Computed values

| formula | space group | case | theory | lowest optical-branch frequency at the BZ center (negative for an imaginary mode) [cm-1] |
|---|---|---|---|---|
| AsBa2 | I4/mmm | - | HSE03 | -37.54 |
| AgAl2YZn | I4mm | lattice parameters set to YCuZnAl2 values | HSE06 hybrid DFT | 101.9 |